Simulation summary

At the PET-OMat-S (machine-learned potential) level, AlInBSb$_3$ (space group Cc) shows a K$_0$ of 53 GPa.

At the r²SCAN level, ordered ScAs$_{0.5}$Sb$_{0.5}$ (space group Imma) shows a mass density of 5.162 g/cc, a ⟨d$_{NN}$⟩ of 2.807 Å, an a-axis length of 8.024 Å, a lattice constant b of 11.38 Å and a c of 8.077 Å.

At the rev-vdW-DF2 level, C4H20Cl6Ir2O6 (space group P-1) (remark: doubtful) shows a hole effective mass (harmonic mean over directions) of 7.659 m_0.

According to PET-OMAD-S+D3(BJ) (machine-learned potential), Bi$_7$SbSe$_{12}$ (space group Pm) (remark: without LO-TO splitting) has an ω$_{max}$(Γ) of 193 cm^-1.

According to PBEsol, Al$_3$ZnAsTe$_4$ (space group P1) (remark: doubtful) has an electron band mass of 0.34 m_0.

According to optB88-vdW, MoNbN$_2$ (space group R$\bar{3}$m) (12 GPa) has a computed energy gap of 0.00 eV.

At the HSE06 level, delta-SnAu (space group P6$_3$/mmc) (+1% isotropic strain within the (0001) plane) shows a D(E) averaged from about 0.2 eV below to about 0.2 eV above E$_F$ of 0.293 states/eV per atom, a mean magnitude of the group velocity on the Fermi surface of 13.15 10⁵ m/s, a total energy per atom referenced to zero strain of 2.189 meV atom⁻¹ and an average in-plane stress (tensile positive) of 1.561 GPa.

According to SCAN, PtO (space group P6$_3$mc) has a D(E) averaged from about 0.2 eV below to about 0.2 eV above E$_F$ of 0.633 states/eV per atom and a mean magnitude of the group velocity on the Fermi surface of 4.333 10⁵ m/s.

At the PBEsol level, InPd$_3$ (space group Pm$\bar{3}$m) (+0.8% uniaxial strain parallel to [111]) shows a D(E) averaged from about 0.2 eV below to about 0.2 eV above E$_F$ of 0.828 states/eV per atom, a mean magnitude of the group velocity on the Fermi surface of 3.509 10⁵ m/s, a total energy per atom referenced to zero strain of 0.544 meV atom⁻¹ and a uniaxial normal stress (compression negative) of 1.546 GPa.

At the MACE-MPA-0 (machine-learned potential) level, Cs$_4$Cu$_2$PBi (space group Amm2) shows a volume of 38.5 A^3/atom.

According to HSE06, Rb$_2$TeCl$_4$Br$_2$ (space group I4/mmm) (-0.8% uniaxial strain parallel to [110]) has a volume of 33.4 A^3/atom.

At the r²SCAN level, Y2ZnSnO6 (space group C2/m) (on the lattice of Y2ZnPtO6) (remark: doubtful) shows a hole effective mass (harmonic mean over directions) of 0.954 m_0.

At the r²SCAN level, LaTiO3 (space group P3m1) (on the lattice of LaScO3) shows a computed energy gap of 0.00 eV. In experiments on unstrained LaTiO3 (phase not stated), the band gap is 0.2 eV (Mott insulating phase, approximate).

At the MVS level, alpha-VSr$_2$O$_4$ (space group I4/mmm) shows a magnetization M of 0.14 μB/atom.

According to MS1, Hf2Ti2SnS10 (space group C2/m) has a computed smallest direct gap of 1.031 eV.

At the r2SCAN+rVV10 level, SnGe3Se2Te2 (space group R3m) (-2.25% uniaxial strain along [1-100]) (remark: doubtful: the gap is so narrow that the bands may be inverted) shows a hole effective mass (harmonic mean over directions) of 0.175 m_0.